## Ag2Cr3SbS8 (R-3m), at 600 K
DFT-r2SCAN results
lattice thermal conductivity κL in the a direction: 2.2 W m-1 K-1
κL,b: 2.2 W m-1 K-1
κL along c: 2.0 W m-1 K-1

## olivine lithium iron arsenate (No. 62)
r2SCAN+U results
vibrational free energy F_vib at T = 50 K: 70 meV/atom
vibrational free energy F_vib at T = 100 K: 69 meV/atom
vibrational free energy F_vib at T = 200 K: 60 meV/atom
vibrational free energy F_vib at T = 298 K: 44 meV/atom
vibrational free energy F_vib at T = 600 K: -41 meV/atom
vibrational free energy F_vib at T = 1000 K: -208 meV/atom

## Ca1 O7 Ti3 (No. 62)
DFT-r2SCAN results
constant-volume specific heat capacity at 298 K: 0.682 J/(g K)

## molybdenum sulfide selenide (MoSeS) (No. 187)
r2SCAN and r2SCAN+rVV10 results
largest component of the Pockels tensor: 0.18 pm/V
(n³r)_max: 11.3 pm/V
maximum n³r/ε with ε along the applied field: 0.72 pm/V